First-principles data

crystal, space group, case, functional, remark, electron effective mass m* [m_0]
MgIr2O4, Fd-3m, +2% biaxial strain in the (001) plane, mBJ, doubtful, 0.77